DFT results

According to B2GP-PLYP-D3(BJ)//ωB97X-D3(BJ), the gas-phase dissociation Sn(iPr)(NMe2) → Sn(NMe2) + iPr (remark: not checked against measurements) has a D_0 of 2.06 eV. At the B2GP-PLYP-D3(BJ)//ωB97X-D3(BJ) level, the vapor-phase elimination of atomic F from SbHF2 to give SbHF (remark: not checked against measurements) shows a D_0 of 4.61 eV. According to CCSD(T)//ωB97X-D3(BJ), the vapor-phase elimination of atomic Cl from AlCl(OSiH3) to give Al(OSiH3) (remark: not checked against measurements) has a D_0 of 2.92 eV. According to PBE0-D3(BJ)//ωB97X-D3(BJ), the gas-phase dissociation EtCHO → CH2CHO + CH3 (parent molecule: propanal) (remark: not checked against measurements) has a D_0 of 3.43 eV.